ordered Ge0.5Si0.5O2 (F-43m, No. 216) by SCAN (remark: doubtful) -> hole effective mass (harmonic mean over directions) 1.700 m_0
Pb4CdSeTe4 (R3m, No. 160) by GFN1-xTB (tight binding) -> softest optical mode frequency at q = 0 (negative if unstable) 41.14 cm-1
CoNi2Al3 (P4/mmm, No. 123), (001) in-plane biaxial strain of +1% by PBEsol -> lattice strain perpendicular to the (001) planes -1.068 %
NiCdInZn (P4mm, No. 99) by PBE -> electronic density of states near the Fermi level (within about 0.2 eV) 0.336 states/eV per atom, avg. Fermi velocity v_F 7.558 10⁵ m/s
ordered Mg0.5Zn0.5O (P-6m2, No. 187), (10-10) in-plane biaxial strain of -1% by PBEsol -> softest optical mode frequency at q = 0 (negative if unstable) 197.2 cm-1, one-third of the trace of the high-frequency dielectric tensor 3.900, directionally averaged long-wavelength refractive index 1.975
wurtzite CdO (P63mc, No. 186) by CHGNet 0.3.0 (machine-learned potential) -> c44 18.95 GPa, ν_VRH 0.420, polycrystalline longitudinal sound velocity 4.277 km s⁻¹, transverse sound velocity v_t of the polycrystalline aggregate 1.589 km s⁻¹, Θ_D (elastic) 208.4 K [observed: CdO (Fm-3m): Debye temperature 450 K]
MgGa2GeN4 (I-4), +1.5% biaxial strain in the (001) plane, other dimensions held by PBEsol -> energy difference ΔE with respect to the unstrained lattice 5.951 meV atom⁻¹, average in-plane normal stress (+ tensile, − compressive) 5.344 GPa
Zr3Ge3N8 (R3, No. 146), (0001) in-plane biaxial strain of +2% by HSE06@PBE -> theoretical energy gap 3.07 eV
ordered Ga0.5Al0.5As (P3m1, No. 156) by LDA -> ρ 4.620 g/cm3, mean distance to the closest neighbouring atom 2.429 angstrom, a-axis lattice constant 3.960 angstrom, cell length c 6.524 angstrom, minimum pair distance r_min around Ga sites 2.431 angstrom
Heusler LiAg2In by PET-MAD-S 1.6 (machine-learned potential) -> compression modulus 63 GPa
ordered AlIn0.5Ga0.5O3 (P-6m2, No. 187) by SevenNet-0 (machine-learned potential) -> softest optical mode frequency at q = 0 (negative if unstable) -214.8 cm-1
WMo2VS8 (Imm2, No. 44) by r2SCAN+D3(BJ) -> longest center-to-vertex distance in the S coordination polyhedron 2.401 angstrom